With HSE06+D3(BJ), we obtain for a sheet of W3Mo2S5Se5 in Cm (1 layer) (remark: doubtful) an ionization energy of 5.8 eV. With GGA-PBEsol, we obtain for the (11$\bar{2}$0) surface plane of rhombohedral Ba$_4$SSe$_3$ in R$\bar{3}$m (thickness t = 11.5 Å) an ionization energy of 3.8 eV. Calculations on the (110) surface of PbBiO2Cl in Cmcm (10.2 Å film) with HSE yield an ionization energy of 5.9 eV. Calculations on an atomically thin sheet of Hf$_3$Zr$_2$S$_8$Te$_2$ with r²SCAN+SOC yield an ionization energy of 5.3 eV. With r²SCAN, we obtain for the (100) surface plane of orthorhombic Cd$_5$Se$_2$Te$_3$ in Imm2 (thickness t = 9.0 Å) an ionization energy of 5.7 eV. Calculations on the (010) surface plane of monoclinic Ba$_2$ThAg$_2$Se$_5$ in C2/m (thickness t = 8.7 Å) with HISS yield an ionization energy of 5.5 eV. Calculations on the (010) surface plane of orthorhombic SrCaZnP$_2$ in Cmc2$_1$ (thickness t = 8.0 Å) with LDA yield an ionization energy of 2.8 eV. With GGA-PBEsol, we obtain for the (101) surface plane of tetragonal Cu$_2$ZnCl$_4$ in I$\bar{4}$2m (thickness t = 9.5 Å) an ionization energy of 5.8 eV. Calculations on an iodine substitutional on bromine ($\mathrm{I_{Br}}$) in a sheet of NbS$_2$Br$_2$ (1/12 substitution) with HSE yield an ionization energy of 6.3 eV. With TPSS, we obtain for an atomically thin sheet of monoclinic In$_2$S$_3$ (indium sulphide) in Cm (1 layer thick) (remark: doubtful) an ionization energy of 6.6 eV. With r²SCAN, we obtain for a neutral S-on-Ti antisite in a sheet of TiS3 (32-atom cell) (remark: doubtful) an ionization energy of 5.2 eV. With GGA-PBEsol, we obtain for the (010) surface of B3NPAs in Cm (5.9 Å film) an ionization energy of 5.6 eV. With r²SCAN, we obtain for the (11$\bar{2}$0) surface plane of hexagonal KTe (dipotassium ditelluride) in P6$_3$/mmc (thickness t = 5.6 Å) an ionization energy of 3.4 eV. With HSE, we obtain for the (100) surface plane of tetragonal BaSrCa$_2$Sb$_2$O in I4mm (thickness t = 9.6 Å) an ionization energy of 2.7 eV. Calculations on a sheet of GeAs2 with HSE yield an ionization energy of 5.6 eV. Calculations on the (010) surface of cotunnite-type MnF2 in Pnma (10.5 Å film) with HSE (remark: not the ground state) yield an ionization energy of 7.4 eV.